Computed values

Cu2 S2 Se2 Sn1 Zn1 (C2), 1 + 1 superlattice / PET-MAD-S 1.6 (machine-learned potential) / incompressibility: 66 GPa
bismuth iron ruthenium oxide (Bi2FeRuO6) (R3), 1 + 1 superlattice / MACE-MPA-0 (machine-learned potential) / incompressibility: 78 GPa
hafnium titanium niobium nitride (HfTiNbN3) (P3m1) / PET-OMAD-S (machine-learned potential) / incompressibility: 277 GPa
iron cobalt nickel boride (FeCoNi2B4) (Pmm2), 1 + 1 superlattice / SevenNet-l3i5 (machine-learned potential) / incompressibility: 266 GPa
C1 Ge1 Si6 Sn4 (Pc), 2 + 2 superlattice / MACE-MPA-0 (machine-learned potential) / incompressibility: 59 GPa
S2 Se2 Ti1 Zr1 (P3m1), 4 + 4 superlattice / PBE+D3(BJ) / incompressibility: 39 GPa
SrLaPd4Ge4 (Pmmn), 2 + 2 superlattice / PET-OMat-S (machine-learned potential) / incompressibility: 85 GPa
barium strontium bismuth antimonide (Ba3SrBiSb) (Imm2), 1 + 1 superlattice / optB88-vdW / incompressibility: 25 GPa
Ti4CoNiCu2 (P4mm), 1 + 1 superlattice / EAM (force field) / incompressibility: 115 GPa
In3GaAl2Sb3As3 (Pm), 2 + 2 superlattice / MACE-MPA-0 (machine-learned potential) / incompressibility: 50 GPa
Ge1 Ni1 Pd1 Si1 (Pm) / MACE-MPA-0 (machine-learned potential) / incompressibility: 137 GPa
Mg6 S1 Se5 (Cm) / PET-OMat-S (machine-learned potential) / incompressibility: 46 GPa